Computed values

Calculations on Pd9CuAl2 in P4/mmm, no. 123 with r2SCAN meta-GGA yield a quadrupole coupling size (Al) of 0.578 MHz and a highest NQR line (Al) of 0.174 MHz.